Computed values

compound & symmetry & experiment & method & remark & result \\
\hline
double perovskite La$_{2}$MgO$_{6}$Zr & - & - & r2SCAN+U & - & calculated min. direct gap 4.81 eV; calculated E$_{g}$ (with SOC) 4.80 eV \\
Mg2HgCdSe4 & I-42m & - & HSE06 & - & calculated min. direct gap 1.98 eV; calculated E$_{g}$ (with SOC) 1.85 eV \\
zinc-blende ZnSe & F-43m & band gap = 2.67 eV (zincblende) & HSE06 & - & calculated min. direct gap 2.48 eV \\
CsNdO$_{2}$ & P6$_{3}$/mmc, no. 194 & - & HSE06 & 4f levels left out & calculated min. direct gap 4.31 eV; calculated E$_{g}$ (with SOC) 4.20 eV \\
BeP$_{2}$Sn & I$\bar{4}$2d, no. 122 & - & HSE06 & - & calculated min. direct gap 1.76 eV; calculated E$_{g}$ (with SOC) 1.60 eV \\
CdTe & - & band gap = 1.5 eV (sphalerite, at Γ), band gap = 1.45 eV (cubic), density = 5.85 g/cm³ (cubic) & B3LYP & - & calculated min. direct gap 1.48 eV; calculated E$_{g}$ (with SOC) 1.18 eV; ρ 5.34 g/cc; energy above the lowest-energy combination of other phases -436 meV/atom \\
AlBCu$_{2}$Se$_{4}$ & I$\bar{4}$, no. 82 & - & r2SCAN+rVV10 & - & calculated min. direct gap 1.86 eV \\
CuInMg$_{2}$Se$_{4}$ & I$\bar{4}$2m, no. 121 & - & r2SCANh & - & calculated min. direct gap 1.82 eV; calculated E$_{g}$ (with SOC) 1.77 eV; ρ 4.44 g/cc; energy above the lowest-energy combination of other phases 17 meV/atom \\